First-principles data

We ran r2SCAN meta-GGA on Ga$_2$Al$_3$NP$_4$ in #44 and found that its ΔE$_f$ is -0.63 eV/atom.
When the point defect Ag$_{Mg}$ (site 1 of 2) in Cd$_3$Mg$_2$S$_5$ in #160 (1 out of 8) is calculated with AM05 (remark: doubtful: the moment doesn't fit the electron count, so bands are partly filled on this k-mesh), the total magnetization of the cell is 0.555 μ_B and the maximum atom-resolved spin moment is 0.109 μ_B.
When the point defect Au$_{Ir}$ in Ir$_2$Mg$_2$Si in #12 (1 out of 12) is calculated with DFT (PBEsol), the density of electronic states g(E) within roughly 0.4 eV on either side of the Fermi level is 0.372 states/eV per atom.
We ran DD-r2SCANH on the neutral point defect V$_{Rb}$ (10-fold site) in Rb$_2$P$_3$ in #69 (supercell of 30 atoms) and found that its calculated widest band gap in the vicinity of the Fermi level is 0.903 eV, its calculated HOMO-LUMO energy gap ΔE$_{HL}$ is 0.643 eV, its total magnetization of the cell is 1 μ_B and its maximum atom-resolved spin moment is 0.111 μ_B.
When a (101)-oriented film of Zn$_3$HfMg$_2$ (slab thickness ca. 12 Å, Miller indices {310} in the underlying cubic lattice, In substitution at the outermost Mg positions) is calculated with HSE06 hybrid DFT, the calculated bandgap energy is 0.00 eV.
We ran r2SCAN+SOC on the point defect Au$_{Pd}$ (site 1 of 4) in Pd$_9$Hf$_2$La in #123 (1 out of 18) (remark: doubtful: it includes the strain energy of another functional's geometry) and found that its substitution energy E$_{sub}$ is 0.70 eV.
When CuGe$_3$As$_4$ in #31 is calculated with DFT (PBEsol), the lowest zone-centre optic mode frequency (negative when imaginary) is 45.61 cm-1.
When the point defect Sc$_{Ta}$ in TaSi$_3$C$_4$ in #38 (1 out of 4) is calculated with DFT (PBEsol), the density of electronic states g(E) within roughly 0.4 eV on either side of the Fermi level is 0.202 states/eV per atom.
When the neutral point defect Fe$_{Ga}$ in AlGaFe in #107 (27-atom supercell, referenced to the pure elements) is calculated with SevenNet-0 (machine-learned potential), the defect formation enthalpy ΔH$_f$ is -0.07 eV.
When the (100) surface plane of CuSbSe in #31 (9.6 Å thick) is calculated with r2SCAN meta-GGA, the density of electronic states g(E) within roughly 0.2 eV on either side of the Fermi level is 0.348 states/eV per atom.
We ran r2SCAN meta-GGA on the point defect Ge$_{Bi}$ (site 1 of 2) in BiAs$_2$S$_4$ in #1 (1 out of 4) and found that its calculated widest band gap in the vicinity of the Fermi level is 0.595 eV and its calculated HOMO-LUMO energy gap ΔE$_{HL}$ is 0.366 eV.
When Cd$_3$S$_2$Te in #156 is calculated with r2SCAN meta-GGA, the a-axis lattice constant is 4.311 Å and the cell parameter along the c axis is 10.60 Å.
When the neutral point defect V$_{Ag}$ in AgRb$_2$Br$_3$Cl in #38 (supercell of 28 atoms) is calculated with rev-vdW-DF2, the density of electronic states g(E) within roughly 0.4 eV on either side of the Fermi level is 0.497 states/eV per atom.
When Ni$_5$Pt$_2$ in #139 is calculated with DFT (PBEsol), the C$_{13}$ is 208.8 GPa, the C$_{33}$ is 259.9 GPa, the C$_{44}$ is 137.7 GPa, the maximum atom-resolved spin moment is 0.695 μ_B, the Poisson's ratio (Voigt–Reuss–Hill average) is 0.330 and the polycrystalline longitudinal sound velocity is 5.146 km s⁻¹.
We ran r2SCAN+D3(BJ) on the point defect P$_{Se}$ (3-fold site) in Se$_2$Cl in #12 (1 out of 24) and found that its calculated widest band gap in the vicinity of the Fermi level is 0.764 eV and its calculated HOMO-LUMO energy gap ΔE$_{HL}$ is 0.000 eV.
We ran DFT (PBEsol) on MgHg$_4$Se$_4$Te in #44 and found that its V/N is 29.7 Å3/atom.
We ran vdW-DF3-opt1 on the (110) surface plane of In$_4$ZrSc$_5$ in #123 (7.0 Å thick) and found that its work function φ is 3.97 eV.
We ran r2SCAN meta-GGA on the point defect Si$_{As}$ (next to 4 In) in Ga$_2$In$_5$P$_5$As$_2$ in #44 (1 out of 4) and found that its a-axis lattice constant is 4.080 Å, its b lattice parameter is 4.089 Å, its cell parameter along the c axis is 41.58 Å, its avg. dopant–NN distance (4 neighbors) is 2.577 Å and its relative change in volume per atom is -0.262 %.
When Mg2Cd6S3Se5 in Cm is calculated with HISS, the calculated widest band gap in the vicinity of the Fermi level is 2.371 eV and the calculated HOMO-LUMO energy gap ΔE$_{HL}$ is 2.371 eV.
We ran HSE06+D3(BJ) on a neutral O interstitial in Ge3As2P in C2/m (36-atom cell, from the pure elements) (remark: doubtful: it includes the strain energy of another functional's geometry) and found that its defect formation enthalpy ΔH$_f$ is -1.90 eV.
We ran TM on the point defect Ta$_{Mg}$ in bridgmanite (MgSiO$_3$) in #62 (1 out of 8) (remark: doubtful: it includes the strain energy of another functional's geometry) and found that its substitution energy E$_{sub}$ is 8.31 eV.
When Ge substituting for P (next to 4 In) in In4AlP4Sb in I-4m2 (1 in 12) is calculated with HSE06 hybrid DFT, the calculated widest band gap in the vicinity of the Fermi level is 0.736 eV and the calculated HOMO-LUMO energy gap ΔE$_{HL}$ is 0.000 eV.
We ran rMS-RPBEl on the point defect Te$_{I}$ (next to 1 Bi, 4 I, 4 O and 4 Y) in a sheet of BiYO$_2$I$_2$ (1 out of 8) and found that its calculated HOMO-LUMO energy gap ΔE$_{HL}$ is 0.000 eV.
When In$_3$CuSr in #107 is calculated with HSE06 hybrid DFT, the density of electronic states g(E) within roughly 0.2 eV on either side of the Fermi level is 0.329 states/eV per atom.